## Ti-Al compound TiAl (space group P4/mmm, no. 123), at the lattice parameters of MnAl
PBEsol results
average nearest-neighbor distance ⟨dNN⟩: 2.524 angstrom
average nearest-neighbor distance at the 14-coordinate Ti site: 2.691 angstrom

## ScRhGe (scandium rhodium germanide) (space group P-62m, no. 189), at the lattice parameters of ScCuGe
r2SCAN results
average nearest-neighbor distance ⟨dNN⟩: 2.598 angstrom
average nearest-neighbor distance at the 12-coordinate Rh site: 2.823 angstrom

## zinc blende MgSe, (001) plane strained biaxially by +1.6%, remaining dimensions unchanged
r2SCAN results
average nearest-neighbor distance ⟨dNN⟩: 2.599 angstrom
shortest center-to-vertex distance in the Se coordination polyhedron: 2.599 angstrom
largest Se–ligand distance in the first coordination shell: 2.599 angstrom

## Pb3Sn3S2Se4 (space group P-3m1, no. 164), uniaxial strain ∥ [1-100]: +2.25%, transverse dimensions constant
r2SCAN results
average nearest-neighbor distance ⟨dNN⟩: 3.007 angstrom
shortest center-to-vertex distance in the Pb coordination polyhedron: 2.993 angstrom
largest Pb–ligand distance in the first coordination shell: 3.108 angstrom

## Mg3Pd6Ag2Au (space group C2/m), +1.6% biaxial strain in the (001) plane, other dimensions held
r2SCAN results
average nearest-neighbor distance ⟨dNN⟩: 2.779 angstrom
shortest center-to-vertex distance in the Ag coordination polyhedron: 2.773 angstrom
largest Ag–ligand distance in the first coordination shell: 2.973 angstrom

## Ra3Sr3Se2O4 (space group P-1, no. 2), at the lattice parameters of Ra3Sr3S2O4
r2SCAN results
average nearest-neighbor distance ⟨dNN⟩: 2.606 angstrom
average nearest-neighbor distance at the 6-coordinate Se site: 3.110 angstrom

## ScAl2N3 (scandium aluminum nitride) (space group I-4m2, no. 119), uniaxial strain ∥ [100]: -2.25%, transverse dimensions constant
r2SCAN results
average nearest-neighbor distance ⟨dNN⟩: 1.923 angstrom
shortest center-to-vertex distance in the N coordination polyhedron: 1.891 angstrom
largest N–ligand distance in the first coordination shell: 2.065 angstrom

## Ta-Co-Ni compound TaCo2Ni (space group P4/mmm, no. 123), at the lattice parameters of TaRh2Ni
r2SCAN results
average nearest-neighbor distance ⟨dNN⟩: 2.667 angstrom
average nearest-neighbor distance at the 12-coordinate Co site: 2.686 angstrom